Mo2N [R-3m, #166], (11-20) surface plane, 4.3-Å-thick slab by DFT (PBEsol) → mean distance to the nearest neighbour 1.979 Å, distance between the film's outermost nuclei 3.311 Å, shortest distance between two atoms 1.942 Å
Ge2SnSi3N8 [C2] by DFT-LDA → electron effective mass 0.37 m_e
SiO2 [P21, #4], (100) surface plane, 13.1-Å-thick slab by DFT (PBEsol) → electron affinity 5.03 eV [lab value: SiO2 (phase not stated): electron affinity = 0.9 eV]
α-LaC2, (001) surface plane, 19.6-Å-thick slab by DFT (PBEsol) → density of states within about 0.2 eV of the Fermi level 0.327 states/eV per atom